Computed values

According to HSE06-D3(BJ)//r2SCAN+rVV10, the etch step Br2(g) → Br (on a further Ge) + Br (on a further Ge), with the surface's Ge-Ge and Ge-Ge parted, and Ge-H formed (the first reaction of Br2 near the Ge-Ge back bond of (*Ge)GeBr3) on Ge(111), with one H on each top Ge atom (1.25 nm² cell) (remark: its k-points omit Γ, so the gap may be too wide) has a calculated E_gap (thin slab, incl. surface states, before reaction) of 1.82 eV, an E_HOMO − E_vac of the slab before reaction of -5.47 eV, a lowest unoccupied orbital energy of the initial slab on the absolute vacuum scale of -3.65 eV, a calculated electronic band gap of the thin slab in the transition structure, with surface states included of 0.94 eV and a calculated post-reaction thin-slab bandgap (products adsorbed, surface states included) of 1.41 eV. According to optB88-vdW//rev-vdW-DF2, the bond scission of adsorbed ZnF2 that gives ZnF* and F* on platinum (111) (remark: the same calculation in rev-vdW-DF2 missed its lab check) has an activation energy from the adsorbed reactant of 0.31 eV and a transition-state level on the energy profile, with the gas-phase reactant as zero of -0.81 eV.